First-principles data

Formula & Space group & Theory & Result \\
\hline
CaEuS2 & R-3m & r²SCAN+rVV10 & formation energy -2.47 eV atom⁻¹ \\
yttrium selenide Y3Se4 & #220 & PBE & volumetric mass density 5.88 g cm⁻³; energy above the convex hull of competing phases 78 meV per atom; cohesive energy (E_coh) 5.09 eV atom⁻¹; density of states at the Fermi level 0.74 per eV per atom \\
iron iridium technetium oxide Fe2IrTcO8 & #44 & r²SCAN & V/N 10.4 Å³/atom \\
RaPoF6 & #166 & r²SCAN & formation energy -3.02 eV atom⁻¹ \\